We ran r2SCAN+rVV10//rev-vdW-DF2 on CHC* → C2* + H* on Ir(100) (remark: not checked against measurements) and found that its reaction energy (each species adsorbed separately) is 0.70 eV.
We ran PBEsol on r2SCAN geometries on Ti interstitial in a-AlN (Fermi level in the centre of the gap) (remark: not checked against measurements; a learned potential made the glass) and found that its most stable charge state is 2 e.